Computed values

crystal	space group	theory	remark	result
cubic intermetallic Y12Ni6Zn	Im-3	r²SCAN	-	C11 87.9 GPa; C12 39.9 GPa; C44 24.3 GPa
Pd3PtCu4	P4/mmm	r²SCAN	-	C11 237 GPa; C12 141 GPa; C13 179 GPa; C33 182 GPa; C44 104 GPa; C66 63.8 GPa
tetragonal intermetallic Sc2IrAl8	P4/mmm	r²SCAN	-	C11 213 GPa; C12 40.8 GPa; C13 60.2 GPa; C33 196 GPa; C44 80.7 GPa; C66 58.2 GPa
orthorhombic lanthanum bismuth scandium oxide LaBiScO2	Cmcm	r²SCAN	elastically unstable	C11 151 GPa; C12 34.1 GPa; C13 44.3 GPa; C22 96.5 GPa; C23 34.5 GPa; C33 161 GPa